Calculated properties

formula & space group & system & expt. & method & calculated band gap [eV] \\
\hline
hexagonal AlN & #194 & pressurized to 3 GPa & AlN (phase not stated) at ambient pressure: band gap = 6.2 eV (298 K, second group's measurement, ±0.1 eV, optical absorption) & B3LYP & 3.50 \\